Computed values

* Si5C3 [R3m, rhombohedral]: DFT-r2SCAN a 3.167 Å, c-axis lattice parameter 34.26 Å, crystal density 2.954 g cm⁻³, nearest-neighbor distance averaged over all atoms 1.887 Å
* rubidium palladium hydride Rb2PdH2 [I4/mmm, tetragonal]: DFT-r2SCAN a 4.305 Å, c-axis lattice parameter 12.77 Å, crystal density 3.921 g cm⁻³, nearest-neighbor distance averaged over all atoms 2.200 Å, average nearest-neighbor distance around Rb (CN = 5) 3.028 Å